Computed values

formula; space group; functional; result
HfRuB4; Cmmm; DFT (r2SCAN); "plasma energy 4.18 eV; rms band velocity at the Fermi level 5.13 ×10⁵ m/s; ρ0 × λ 15.8 ×10⁻¹⁶ Ω m²; smallest intraband plasma frequency 3.76 eV; ωp,max 4.91 eV; resistivity scaling figure of merit ρλ for the best axis 11.9 ×10⁻¹⁶ Ω m²"
Mg4Ga; Imma, No. 74; DFT (r2SCAN); "plasma energy 6.26 eV; rms band velocity at the Fermi level 9.28 ×10⁵ m/s; ρ0 × λ 12.2 ×10⁻¹⁶ Ω m²; smallest intraband plasma frequency 5.88 eV; ωp,max 6.62 eV; resistivity scaling figure of merit ρλ for the best axis 11.3 ×10⁻¹⁶ Ω m²"
Y2Pd3Ga5; Cmc21, No. 36; DFT (r2SCAN); "plasma energy 3.76 eV; rms band velocity at the Fermi level 5.07 ×10⁵ m/s; ρ0 × λ 18.7 ×10⁻¹⁶ Ω m²; smallest intraband plasma frequency 2.21 eV; ωp,max 5.17 eV; resistivity scaling figure of merit ρλ for the best axis 10.4 ×10⁻¹⁶ Ω m²"
Zr3MnGa3Ge2; P-62m, No. 189; DFT (r2SCAN); "plasma energy 1.76 eV; rms band velocity at the Fermi level 2.45 ×10⁵ m/s; ρ0 × λ 42.9 ×10⁻¹⁶ Ω m²; smallest intraband plasma frequency 1.64 eV; ωp,max 1.97 eV; resistivity scaling figure of merit ρλ for the best axis 32.4 ×10⁻¹⁶ Ω m²"
YTaN2; Pnma, No. 62; DFT (r2SCAN); "plasma energy 1.64 eV; rms band velocity at the Fermi level 3.76 ×10⁵ m/s; ρ0 × λ 74.5 ×10⁻¹⁶ Ω m²; smallest intraband plasma frequency 1.32 eV; ωp,max 1.93 eV; resistivity scaling figure of merit ρλ for the best axis 60.1 ×10⁻¹⁶ Ω m²"
β-Mn-type Pd3Ag2S; -; DFT (r2SCAN); "plasma energy 1.74 eV; rms band velocity at the Fermi level 2.21 ×10⁵ m/s; ρ0 × λ 40.7 ×10⁻¹⁶ Ω m²"
Dy2Rh3Ge5; Ibam; DFT (r2SCAN); "plasma energy 2.61 eV; rms band velocity at the Fermi level 3.33 ×10⁵ m/s; ρ0 × λ 26.4 ×10⁻¹⁶ Ω m²; smallest intraband plasma frequency 2.35 eV; ωp,max 2.85 eV; resistivity scaling figure of merit ρλ for the best axis 23.3 ×10⁻¹⁶ Ω m²"
V3C2As; P63/mmc, No. 194; DFT (r2SCAN); "plasma energy 4.39 eV; rms band velocity at the Fermi level 3.49 ×10⁵ m/s; ρ0 × λ 9.93 ×10⁻¹⁶ Ω m²; smallest intraband plasma frequency 4.13 eV; ωp,max 4.52 eV; resistivity scaling figure of merit ρλ for the best axis 8.91 ×10⁻¹⁶ Ω m²"